First-principles data

Fe₃NiB₂ (Fmm2) by DFT (LDA) => total magnetic moment per atom 1.05 μB per atom
D022 CrNi₃ by revPBE (remark: not the ground state) => total magnetic moment per atom 0.34 μB per atom